Computed values

Within r2SCAN+rVV10, LiTl$_2$PS$_4$ in Fddd, No. 70 is found to have a d$_{NN}$(P–S) of 2.05 Å, a d$_{NN}$(Li–S) of 2.38 Å and a d$_{NN}$(Tl–S) of 3.22 Å.
Mg$_5$FeCl$_{12}$ in C2/m, No. 12 was studied in r2SCAN+U+rVV10, where its d$_{NN}$(Fe–Cl) equals 2.49 Å and its d$_{NN}$(Mg–Cl) equals 2.49 Å.
Within r2SCAN meta-GGA, NaPt2Se3 in P63mc is found to have a d$_{NN}$(Pt–Se) of 2.45 Å and a d$_{NN}$(Na–Pt) of 3.03 Å.
Within r2SCAN meta-GGA, Ca$_3$Au$_4$Al$_7$ in C2/m, No. 12 is found to have a d$_{NN}$(Au–Al) of 2.60 Å and a d$_{NN}$(Ca–Au) of 3.07 Å.
Within r2SCAN meta-GGA, ZrTi$_2$Si in Cmcm, No. 63 is found to have a d$_{NN}$(Ti–Si) of 2.59 Å and a d$_{NN}$(Zr–Si) of 2.77 Å.
Within r2SCAN meta-GGA, Ta$_4$BC in P2/m, No. 10 is found to have a d$_{NN}$(Ta–C) of 2.20 Å and a d$_{NN}$(Ta–B) of 2.22 Å.
Within r2SCAN meta-GGA, La$_2$PdAu$_3$Ga$_4$ in P$\bar{4}$m2, No. 115 is found to have a d$_{NN}$(Au–Ga) of 2.54 Å, a d$_{NN}$(Pd–Ga) of 2.56 Å and a d$_{NN}$(La–Au) of 3.37 Å.
ZrTaAlC in P$\bar{3}$m1, No. 164 was studied in r2SCAN meta-GGA, where its d$_{NN}$(Ta–C) equals 2.20 Å, its d$_{NN}$(Zr–C) equals 2.26 Å and its d$_{NN}$(Ta–Al) equals 2.88 Å.
Within r2SCAN meta-GGA, K$_3$TcH$_8$ in I$\bar{4}$2m, No. 121 is found to have a d$_{NN}$(Tc–H) of 1.68 Å and a d$_{NN}$(K–H) of 2.62 Å.
NbFeNi$_2$ in P4/mmm, No. 123 was studied in r2SCAN meta-GGA, where its d$_{NN}$(Nb–Fe) equals 2.58 Å and its shortest Ni–Ni distance equals 2.58 Å.
Ba2HCl2F in P4/nmm was studied in r2SCAN meta-GGA, where its d$_{NN}$(Ba–F) equals 2.65 Å, its d$_{NN}$(Ba–H) equals 2.66 Å and its d$_{NN}$(Ba–Cl) equals 3.21 Å.
Within r2SCAN meta-GGA, K$_2$ZrSi$_2$O$_7$ in P2$_1$/c, No. 14 is found to have a d$_{NN}$(Si–O) of 1.61 Å, a d$_{NN}$(Zr–O) of 2.06 Å and a d$_{NN}$(K–O) of 2.74 Å.